DFT results

At the PBEsol level, the neutral point defect Ga_Mn in MnAu₂Ga in Pmmm, no. 47 (calculated in a cell of 32 atoms) shows a near-Fermi-level density of states (DOS, window half-width ≈ 0.4 eV) of 0.471 states/eV per atom, a near-EF spin polarization of -6.60 %, a total spin magnetic moment of the cell of 3.768 μB and a maximum spin magnetic moment on a single atom of 3.773 μB.